DFT results

Compound & Space group & System & Theory & Density of states within about 0.2 eV of the Fermi energy [states/eV per atom] & E$_{strain}$ [meV/atom] & Uniaxial stress (+ tensile, − compressive) [GPa] \\
\hline
WMo3N4 & P-6m2 & -4.5% uniaxial strain along [0001] & DFT-PBEsol & 0.368 & 46.51 & -32.37 \\